Calculated properties

Q: What does r2SCAN+rVV10 give for BaNaSbSe3 (P2_1/c)?
A: The average Na Bader charge is 0.85 e, the average Ba Bader charge is 1.46 e, the average Sb Bader charge is 0.86 e and the average Se Bader charge is -1.06 e.

Q: What does r2SCAN give for Al5Ru6Sc (Immm)?
A: The ε_2^inter(0.5 eV) is 97, the ε_2^inter(0.75 eV) is 40, the ε_2^inter(1 eV) is 21, the ε_2^inter(1.25 eV) is 12, the ε_2^inter(1.5 eV) is 7.7 and the ε_2^inter(2 eV) is 5.3.

Task: estimate the r2SCAN result for Al2BaMg2 (I4/mmm) (remark: metallic, and in good metals electrons carry most of the heat).
Answer: ratio of bulk to shear moduli (K/G) 1.37, v_l 5.18 km/s, transverse wave speed c_T 3.15 km/s, mean sound velocity v_m 3.48 km/s, θ_Debye 343 K and minimum lattice thermal conductivity κ_min 0.70 W m-1 K-1

Q: What does r2SCAN give for AlIn2PdRh2Zr3 (Amm2)?
A: The ⟨ε_2^inter⟩ (800–2500 nm) is 28.

Q: What does r2SCAN give for Ca2In3Pt (P6_3/mmc)?
A: The lightness in the CIE L*a*b* color space is 80, the a* coordinate in CIELAB color space is -2, the CIELAB b* is 1 and the CIELAB chroma C* is 2.

Q: What does r2SCAN with spin–orbit coupling give for F2FrH (I4/mcm)?
A: The valence-band spin splitting is 0.00 meV, the valence-band linear Rashba/Dresselhaus spin-splitting coefficient is 0.00 eV Å, the energy separation of the spin-split conduction bands is 0.00 meV and the CB spin-splitting coefficient α is 0.00 eV Å.

Q: What does r2SCAN+U shifted to the HSE06 gap give for As2FeInO8 (I-4m2)?
A: The direct absorption edge (α = 1 μm⁻¹) is 4.03 eV, the theoretical offset of the absorption onset above the band gap is 0.13 eV, the direct absorption edge (α = 10 μm⁻¹) is 4.14 eV, the direct optical absorption coefficient α at λ = 589 nm is 0.00 per μm and the theoretical maximum power conversion efficiency of a 0.5 μm thick solar cell from direct absorption is 0.0 %.

Q: What does r2SCAN+rVV10 give for PSe3Sn4 (P2/c)?
A: The product of resistivity and electron mean free path along the least favourable axis is 23.8 ×10⁻¹⁶ Ω m².

Q: What does r2SCAN give for CuGaPt (C2/m)?
A: The unscreened intraband plasma energy is 6.36 eV, the lowest principal unscreened plasma frequency is 5.76 eV, the energy of the lowest-lying plasmon is 16.62 eV, the LSPR quality factor −ε′/ε″ (λ = 633 nm) is 0.80, the solar absorptance at zero transmittance is 33 % and the T_lum (film thickness 10 nm) is 35 %.

Q: What does r2SCAN give for NiPtRhW (I-4m2)?
A: The lightness in the CIE L*a*b* color space is 82, the a* coordinate in CIELAB color space is 2, the CIELAB b* is -5 and the CIELAB chroma C* is 5.

Q: What does r2SCAN give for MgO6OsPb (P312)?
A: The ε_2^inter(3 eV) is 9.0 and the ε_2^inter(5 eV) is 1.7.

Task: estimate the r2SCAN result for Zr2Pd8Si (Immm).
Answer: Re(ε) at 633 nm 11 and imaginary relative permittivity (2nk) at 633 nm 21